Compound & Symmetry & Method & Formation energy from the elements [eV per atom] \\
\hline
Ag$_2$MnSn & Fm$\bar{3}$m & PBE & 0.2 \\